Computed values

When Be2CuO3 (space group P42/mmc) is calculated with r2SCAN+U, the crystal density is 4.45 g/cc and the decomposition energy (negative if stable) is 29 meV atom⁻¹.
When RuHfZnO6 (space group P321) is calculated with r2SCAN+rVV10, the crystal density is 7.32 g/cc, the decomposition energy (negative if stable) is 96 meV atom⁻¹, the cohesive energy per atom is 5.57 eV atom⁻¹ and the N(EF) is 0.35 per eV per atom.
We ran optB88-vdW on Ti2BaTe4 (space group P2/m) and found that its crystal density is 5.38 g/cc, its decomposition energy (negative if stable) is 124 meV atom⁻¹ and its N(EF) is 0.49 per eV per atom.
When GdGaO2 (space group P21) is calculated with r2SCAN, the crystal density is 7.21 g/cc, the decomposition energy (negative if stable) is 76 meV atom⁻¹, the cohesive energy per atom is 5.85 eV atom⁻¹ and the N(EF) is 0.05 per eV per atom.
We ran r2SCAN+U on NbMn2Ni3O8 (space group C2/m) and found that its crystal density is 5.42 g/cc, its decomposition energy (negative if stable) is 93 meV atom⁻¹ and its N(EF) is 0.17 per eV per atom.
When SiSb4 (space group P2/c) is calculated with r2SCAN+rVV10, the crystal density is 5.94 g/cc, the decomposition energy (negative if stable) is 45 meV atom⁻¹, the cohesive energy per atom is 3.16 eV atom⁻¹ and the N(EF) is 0.10 per eV per atom.
When MoCu6 (space group P6/mcc) is calculated with r2SCAN, the crystal density is 9.18 g/cc, the decomposition energy (negative if stable) is 172 meV atom⁻¹, the cohesive energy per atom is 3.97 eV atom⁻¹ and the N(EF) is 0.55 per eV per atom.
When VCrO3 (space group R3c) is calculated with r2SCAN+U, the crystal density is 5.05 g/cc and the decomposition energy (negative if stable) is 8 meV atom⁻¹.